Na2H2Te (C2/c)
functional: AM05
Debye temperature from elastic constants: 219.4 K

LiPbSeF (#129)
functional: DFT (PBEsol)
Debye temperature from elastic constants: 236.3 K

CsSrP (P4/nmm)
functional: DFT (PBEsol)
Debye temperature from elastic constants: 153.6 K

InCs2H5 (#123)
functional: DFT (PBEsol)
Debye temperature from elastic constants: 217.1 K